Computed values

[r2SCAN ΔSCF on r2SCAN+rVV10 geometries] α-cristobalite SiO2(101) with 4.9 single silanols per nm², C atom (in a molecule with no bond to the surface; bonded to 3 H and C) of intact adsorbed (1,3-cyclohexadiene)(methylcyclopentadienyl)iridium, coverage 0.61 per nm² (remark: not checked against measurements): core-level C 1s binding-energy shift (relative to C bonded to 3 H and C in gaseous Ir(MeCp)(chd)) = -0.29 eV, initial-state part of the C 1s shift (relative to C bonded to 3 H and C in gaseous Ir(MeCp)(chd)) = 0.29 eV, final-state (screening) part of the C 1s shift (relative to C bonded to 3 H and C in gaseous Ir(MeCp)(chd)) = -0.58 eV
[RPBE ΔSCF on r2SCAN+rVV10 geometries] Ru(0001) surface with a 1/4 ML p(2×2) oxygen adlayer in hcp hollow sites, C atom (in C7H9Ru; bonded to H, 2 C and Ru; one of 4 alike) of the adsorbed product of the step Ru(EtCp)2 → Ru(EtCp)* + EtCp*, 0.99 nm⁻² coverage (remark: not checked against measurements; the product may have lower forms): core-level C 1s binding-energy shift (relative to C bonded to H, 2 C and Ru in gaseous Ru(EtCp)2, the lower in binding energy of 2 such, after adding the adsorbate-free surface's work function) = 0.11 eV
[r2SCAN ΔSCF on r2SCAN+rVV10 geometries] amorphous Al2O3 with 7.2 OH groups/nm², C atom (in a molecule with no bond to the surface; bonded to H, N and 2 C; one of 2 alike) of intact adsorbed SiH3(NiPr2), 0.90 nm⁻² coverage (remark: not checked against measurements; one small patch, and a learned potential made the glass; the surface is metastable, as it has a lower form): core-level C 1s binding-energy shift (relative to C bonded to H, N and 2 C in gaseous SiH3(NiPr2)) = -0.45 eV, initial-state part of the C 1s shift (relative to C bonded to H, N and 2 C in gaseous SiH3(NiPr2)) = 0.41 eV, final-state (screening) part of the C 1s shift (relative to C bonded to H, N and 2 C in gaseous SiH3(NiPr2)) = -0.86 eV
[PBEsol ΔSCF on r2SCAN+rVV10 geometries] aminated m-HfO2(001) surface with bridging NH2 and bridging OH coverages of 3.8 and 3.8 nm⁻², respectively, C atom (bonded to 3 H and C; C-C 1.50 Å) of intact adsorbed acetylacetone (enol), 0.95 nm⁻² coverage (remark: not checked against measurements; the surface is metastable, as it has a lower form; at best metastable, as a reacted form is lower): core-level C 1s binding-energy shift (relative to C bonded to 3 H and C in gaseous Hacac, 1.50 Å from its heavy neighbour) = -0.71 eV
[HSE06 ΔSCF on r2SCAN+rVV10 geometries] H-covered Si(100)-p(2×1) with all dimers doubly occupied (one H per dimer Si), C atom (in C5H3F6O2; bonded to 3 F and C; one of 2 alike) of reacted hexafluoroacetylacetone (enol) (turned into C5H3F6O2 (with H from the slab, on Si)), 0.85 nm⁻² coverage (remark: not checked against measurements; other products may be lower): core-level C 1s binding-energy shift (relative to C bonded to 3 F and C in gaseous Hhfac, a mean over 2 such atoms) = -1.95 eV
[HSE06 ΔSCF on r2SCAN geometries] 4H-SiC, Sc-O pair (Sc_{Si}–O_{i}), 4H polytype, charge -3, on the Si site with 4 C at 1.88 to 1.89 Å, atom: C with 3 Si at 1.79 to 1.86 Å and 1 Sc at 2.17 Å, 2.2 Å from the defect (remark: such values missed their lab check): core-level C 1s binding-energy shift (relative to the same site in the perfect crystal) = -2.61 eV, core-level C 1s binding-energy shift (relative to the mean over C's sites in the perfect crystal) = -2.63 eV
[CCSD(T) with a fixed core hole on r2SCAN+rVV10 geometries] gaseous diethylamine (HNEt2), C atom (bonded to 3 H and C; one of 2 alike), isolated molecule: core-level C 1s binding-energy shift (relative to C bonded to 4 H in gaseous CH4) = -0.28 eV
[RPBE ΔSCF on r2SCAN+rVV10 geometries] bare Cu(100), C atom (in CH3; bonded to 3 H, and to 2 Cu of the surface) of the adsorbed product of the step AlMe3 → AlMe2* + Me*, coverage 0.99 per nm² (remark: not checked against measurements; the product may have lower forms): core-level C 1s binding-energy shift (relative to C bonded to 3 H and Al in gaseous AlMe3, after adding the adsorbate-free surface's work function) = -1.68 eV
[PBEsol ΔSCF on r2SCAN+rVV10 geometries] fluorinated wurtzite ZnO(10-10) slab, 11.9 F per nm², C atom (in C5HF6O2; bonded to H and 2 C) of reacted hexafluoroacetylacetone (enol) (split into C5HF6O2 (on Zn) and H (on O)), 0.75 nm⁻² coverage (remark: not checked against measurements; the surface is metastable, as it has a lower form; other products may be lower): core-level C 1s binding-energy shift (relative to C bonded to H and 2 C in gaseous Hhfac) = -0.84 eV
[RPBE ΔSCF on r2SCAN+rVV10 geometries] bare Ir(111) slab, C atom (in C4H10AlO; bonded to H, O and 2 C) of the adsorbed product of the step AlMe2(OiPr) → AlMe(OiPr)* + Me*, 0.98 nm⁻² coverage (remark: not checked against measurements; the product may have lower forms): core-level C 1s binding-energy shift (relative to C bonded to H, O and 2 C in gaseous AlMe2(OiPr), after adding the adsorbate-free surface's work function) = -0.78 eV
[PBEsol ΔSCF on r2SCAN+rVV10 geometries] pristine C54 TiSi2(001), C atom (bonded to 3 F, and to Si of the surface) of intact adsorbed CF3, 0.64 nm⁻² coverage (remark: not checked against measurements; the thin slab distorts; the surface is metastable, as it has a lower form): core-level C 1s binding-energy shift (relative to C bonded to 4 H in gaseous CH4, after adding the adsorbate-free surface's work function) = 3.54 eV
[r2SCAN ΔSCF on r2SCAN+rVV10 geometries] clean (100)-oriented TiN surface, C atom (bonded to 2 H, N and C; C-N 1.45 Å, C-C 1.53 Å) of intact adsorbed Hf(NEtMe)4, 0.56 nm⁻² coverage (remark: not checked against measurements; the hole is probably overscreened in this small cell; a charge-transfer final state, so the main line may lie higher): core-level C 1s binding-energy shift (relative to C bonded to 2 H, N and C in gaseous Hf(NEtMe)4, after adding the adsorbate-free surface's work function) = -1.11 eV, final-state (screening) part of the C 1s shift (relative to C bonded to 2 H, N and C in gaseous Hf(NEtMe)4, after adding the adsorbate-free surface's work function) = -1.25 eV
[HSE06 ΔSCF on r2SCAN+rVV10 geometries] Si0.5Ge0.5(100) with OH and H coadsorbed at the Si and Ge sites, respectively, of every dimer, on alternate sides of the row, C atom (in C5H2F6O2; bonded to O and 2 C, and to Ge of the surface) of reacted hexafluoroacetylacetone (enol) (inserted into a surface Ge-Si bond), 0.82 nm⁻² coverage (remark: not checked against measurements; one random arrangement of the alloy; other products may be lower): core-level C 1s binding-energy shift (relative to C bonded to O and 2 C in gaseous Hhfac, 1.23, 1.43 and 1.54 Å from its heavy neighbours) = -3.44 eV
[PBEsol ΔSCF on r2SCAN+rVV10 geometries] bare Ge(100) in the p(2×2) buckled-dimer reconstruction, C atom (bonded to H and 2 C, and to Ge of the surface) of intact adsorbed RuCp2, 0.78 nm⁻² coverage (remark: not checked against measurements; partly dissociated, with a bond stretched by over 18%): core-level C 1s binding-energy shift (relative to C bonded to H, 2 C and Ru in gaseous RuCp2) = -1.16 eV
[HSE06 ΔSCF on r2SCAN+rVV10 geometries] NH2- and NH-covered beta-phase Si3N4(0001) (6.0 and 6.0 per nm², respectively), C atom (in a molecule with no bond to the surface; bonded to 2 H, C and Ru; one of 2 alike) of intact adsorbed (2,4-dimethylpentadienyl)(ethylcyclopentadienyl)ruthenium, 0.67 nm⁻² coverage (remark: not checked against measurements): core-level C 1s binding-energy shift (relative to C bonded to 2 H, C and Ru in gaseous Ru(EtCp)(dmpd)) = -0.68 eV
[r2SCAN ΔSCF on r2SCAN+rVV10 geometries] pristine (-111) facet of m-ZrO2, C atom (in C2H6N; bonded to 3 H and N; C-N 1.43 Å) of reacted Zr(NMe2)4 (split into C6H18N3Zr (on O and Zr) and C2H6N (on Zr)), 0.75 nm⁻² coverage (remark: not checked against measurements; other products may be lower): core-level C 1s binding-energy shift (relative to C bonded to 3 H and N in gaseous Zr(NMe2)4, a mean over 8 such atoms) = -0.54 eV, initial-state part of the C 1s shift (relative to C bonded to 3 H and N in gaseous Zr(NMe2)4, a mean over 8 such atoms) = 0.80 eV, final-state (screening) part of the C 1s shift (relative to C bonded to 3 H and N in gaseous Zr(NMe2)4, a mean over 8 such atoms) = -1.34 eV